Calculated properties

ZnEt2 adsorbed on bare Re(0001), coverage 0.95 per nm², reacted: split into ZnC2H5 (on Re) and C2H5 (on Re), 1 Zn-C bond opened / rev-vdW-DF2 / shortest Zn-Re bond length between adsorbate and surface: 2.71 Å